Computed values

Task: estimate the PET-OMAD-S (machine-learned potential) result for stannite-type Cu2HgSiTe4 (remark: without LO-TO splitting).
Answer: ω_max(Γ) 344 cm^-1

Q: What does DFT-LDA give for monoclinic Zn2HgSe2Te in Cm, no. 8 (remark: without LO-TO splitting)?
A: The ω_max(Γ) is 218 cm^-1.

Q: What does DFT (PBEsol) give for tetragonal TiCu2Al in P4/mmm, no. 123 (remark: without LO-TO splitting)?
A: The ω_max(Γ) is 329 cm^-1.

Q: What does MACE-MPA-0 (machine-learned potential) give for trigonal AlGeO3 in P-31m, no. 162 (remark: without LO-TO splitting)?
A: The ω_max(Γ) is 713 cm^-1.

Q: What does vdW-DF-cx give for OsOI2 in Immm (remark: without LO-TO splitting)?
A: The ω_max(Γ) is 815 cm^-1.

Task: estimate the PET-OMat-S (machine-learned potential) result for tetragonal SrCaIr2Si2 in P4mm, no. 99 (remark: without LO-TO splitting).
Answer: ω_max(Γ) 373 cm^-1

Q: What does SevenNet-0 (machine-learned potential) give for tetragonal Na2Cd2F4BrCl in I4mm, no. 107 (remark: without LO-TO splitting)?
A: The ω_max(Γ) is 394 cm^-1.

Q: What does DFT (PBEsol) give for monoclinic Ba2N2I in C2/c, no. 15 (keeping the Ba2N2Br lattice) (remark: without LO-TO splitting)?
A: The ω_max(Γ) is 1324 cm^-1.

Task: estimate the DFT (PBEsol) result for tetragonal Sc2MnAuC in P4/mmm, no. 123 (pressure: 4 GPa) (remark: not the ground state; without LO-TO splitting).
Answer: ω_max(Γ) 807 cm^-1

Q: What does SevenNet-l3i5 (machine-learned potential) give for trigonal BaFeSeO6 in P312, no. 149 (remark: without LO-TO splitting)?
A: The ω_max(Γ) is 644 cm^-1.

Task: estimate the DFT (r2SCAN) result for tetragonal MgZr2Sn in P4/mmm, no. 123 (remark: without LO-TO splitting).
Answer: ω_max(Γ) 267 cm^-1

Q: What does DFT (r2SCAN) give for GaAl3P3As in P3m1 (remark: without LO-TO splitting)?
A: The ω_max(Γ) is 460 cm^-1.

Task: estimate the DFT-LDA result for cubic Sr3AsBr3 in Pm-3m, no. 221 (remark: without LO-TO splitting).
Answer: ω_max(Γ) 160 cm^-1

Task: estimate the hybrid DFT (HSE06) result for tetragonal Pt4GaSn in P4/mmm, no. 123 (remark: without LO-TO splitting).
Answer: ω_max(Γ) 238 cm^-1

Task: estimate the DFT (PBEsol) result for orthorhombic Ba2FeO3 in Immm, no. 71 (remark: without LO-TO splitting).
Answer: ω_max(Γ) 502 cm^-1

Q: What does DFT (PBEsol) give for orthorhombic chromium monoboride (remark: without LO-TO splitting)?
A: The ω_max(Γ) is 841 cm^-1.

Q: What does hybrid DFT (HSE06) give for tetragonal V7Cr in I4/mmm, no. 139 (+3% biaxial strain in (001), no Poisson relaxation) (remark: without LO-TO splitting)?
A: The ω_max(Γ) is 259 cm^-1.

Q: What does hybrid DFT (HSE06) give for trigonal TaWSi2C4 in P3m1, no. 156 (remark: without LO-TO splitting)?
A: The ω_max(Γ) is 843 cm^-1.

Task: estimate the DFT (PBEsol) result for rhombohedral NiB4 in R-3m, no. 166 (remark: without LO-TO splitting).
Answer: ω_max(Γ) 957 cm^-1

Task: estimate the hybrid DFT (HSE06) result for ScZrAl in P4/nmm (remark: without LO-TO splitting).
Answer: ω_max(Γ) 294 cm^-1

Q: What does MACE-MPA-0 (machine-learned potential) give for NbMoN in P4/nmm (+2% biaxial strain in the (001) plane) (remark: without LO-TO splitting)?
A: The ω_max(Γ) is 471 cm^-1.

Task: estimate the BEEF-vdW result for tetragonal Na3LiTe2 in P-4m2, no. 115 (remark: doubtful: the result may have an error that comes from the set-up or the analysis; without LO-TO splitting).
Answer: ω_max(Γ) 397 cm^-1

Q: What does PET-OMat-S+D3(BJ) (machine-learned potential) give for tetragonal LaSi2NbO8 in I-4, no. 82 (remark: without LO-TO splitting)?
A: The ω_max(Γ) is 829 cm^-1.

Q: What does rVV10 give for trigonal Hf3Pt2SSe9 in P3m1, no. 156 (under uniaxial strain of -0.5% in the [1-100] direction) (remark: without LO-TO splitting)?
A: The ω_max(Γ) is 286 cm^-1.